r2SCAN+rVV10 predicts that PbPaUS$_6$ [P$\bar{3}$1c] has an energy offset ΔE to the next same-spin valence band of 0.38 eV.
DFT (r2SCAN) gives RhPdZnGa [F$\bar{4}$3m] a PDOS(E$_F$) of rhodium 4d orbitals per eV per atom of Rh of 0.70, a PDOS(E$_F$) of palladium 4d orbitals per eV per atom of Pd of 0.35, a PDOS(E$_F$) of zinc 3d orbitals per eV per atom of Zn of 0.008, a PDOS(E$_F$) of gallium 4s orbitals per eV per atom of Ga of 0.037 and a PDOS(E$_F$) of gallium 4p orbitals per eV per atom of Ga of 0.45.
r2SCAN shifted to the HSE06 gap gives CaMn$_2$As$_2$ [P$\bar{3}$m1] a n(0) of 2.97, a high-frequency dielectric constant of 8.79, a refractive index at 589 nm of 3.60, a birefringence in the long-wavelength limit of 0.119, a birefringence at a wavelength of 589 nm of 0.136 and a threshold energy for direct absorption of 1 per micrometer of 2.14 eV.
r2SCAN+rVV10 gives gadolinium antimonide [Fm$\bar{3}$m] a reflectance at 450 nm of 37 %, a reflectance at 550 nm of 39 %, a reflectance at 633 nm of 40 % and a reflectance at 650 nm of 40 %.
DFT (r2SCAN) predicts that ErCuPb [P6$_3$mc] has a PDOS(E$_F$) of erbium 5d orbitals per eV per atom of Er of 0.22, a PDOS(E$_F$) of copper 3d orbitals per eV per atom of Cu of 0.033, a PDOS(E$_F$) of lead 6s orbitals per eV per atom of Pb of 0.003 and a PDOS(E$_F$) of lead 6p orbitals per eV per atom of Pb of 0.073.
r2SCAN+rVV10 gives Y$_3$Te$_2$Se [C2/m] a 4d orbital population per Y atom (occupied states) of 2.3, a 5s orbital population per Te atom (occupied states) of 1.6, a band center ε_5s − E$_F$ of occupied Te states of -12.82 eV, a 5p orbital population per Te atom (occupied states) of 4.6, a band center ε_5p − E$_F$ of occupied Te states of -4.44 eV and a 4p orbital population per Se atom (occupied states) of 4.5.
r2SCAN+rVV10 predicts that K$_8$H$_3$Br$_4$Cl [R$\bar{3}$m] has an electron density-of-states effective mass of 0.58 m₀, a CB effective density of states at 300 K of 1.1e+19 cm^-3, a CB1–CB2 separation of 0.09 eV, a hole mass of 28 m₀, a m$_{dh}$* of 20 m₀ and a N$_V$ (300 K) of 2.3e+21 cm^-3.
r2SCAN+U shifted to the HSE06 gap gives Sr$_2$CrNbO$_6$ [C2/m] a threshold energy for direct absorption of 1 per micrometer of 4.35 eV, a computed E$_{onset}$ − E$_g$ of 0.95 eV, a threshold energy for direct absorption of 10 per micrometer of 4.46 eV, a direct optical absorption coefficient α at λ = 589 nm of 0.00 per μm and an ideal PCE at 0.5 μm absorber thickness (direct transitions only) of 0.0 %.
r2SCAN+U predicts that MgVP$_2$O$_7$ [P2$_1$/c] has a hydrostatic pressure coefficient of the energy gap of -8.9 meV/GPa, a computed dE_g/d ln V of 1.11 eV, a computed rate of change of the minimum vertical gap with the natural logarithm of volume of 1.11 eV, a logarithmic volume derivative of the magnetic moment of 0.06 and a bulk modulus (K) of 124 GPa.
r2SCAN+rVV10 shifted to the HSE06 gap gives K2AgZnBr5 [Cmc21] a threshold energy for direct absorption of 1 per micrometer of 3.93 eV, a computed E$_{onset}$ − E$_g$ of 0.54 eV, a threshold energy for direct absorption of 10 per micrometer of 5.31 eV, a direct optical absorption coefficient α at λ = 589 nm of 0.00 per μm and an ideal PCE at 0.5 μm absorber thickness (direct transitions only) of 0.3 %.
DFT (r2SCAN) gives Fe$_3$CoAs$_4$ [Pm] an average Bader volume per Fe atom of 10.6 Å3, an average Bader volume per Co atom of 10.7 Å3 and an average Bader volume per As atom of 17.1 Å3.
hybrid DFT (HSE06) predicts that SnAs$_4$Te$_7$ [P$\bar{3}$m1] has a computed band gap of 0.42 eV.
DFT (r2SCAN) predicts that PdPt$_5$Ag$_2$ [I4/mmm] (remark: metallic, and in good metals electrons carry most of the heat) has a ratio of bulk to shear moduli (K/G) of 3.57, a longitudinal sound velocity of 4.00 km s⁻¹, a shear sound velocity of 1.81 km s⁻¹, an average acoustic velocity of 2.04 km s⁻¹, a Debye temperature θ$_D$ of 242 K and a minimal lattice thermal conductivity (k$_{min}$) of 0.68 W/(m·K).
DFT (r2SCAN) gives Pt$_9$AgIn$_2$ [P4/mmm] a g(E$_F$) of 1.00 per eV per atom.
DFT (r2SCAN) gives Ca$_2$YAg$_2$Al$_7$ [R$\bar{3}$m] a nearest-neighbour bond length d(Ag–Al) of 2.67 Å, a nearest-neighbour Al–Al distance of 2.74 Å, a nearest-neighbour bond length d(Y–Ag) of 3.21 Å and a nearest-neighbour bond length d(Ca–Al) of 3.22 Å.
DFT (r2SCAN) gives Ta$_2$Ga$_2$Al [C2/c] a 400–700 nm absorption cross section per volume of a sphere in water in the small-particle limit of 12 μm²/μm³ and a 700–1350 nm absorption cross section per volume of a sphere in water in the small-particle limit of 5.4 μm²/μm³.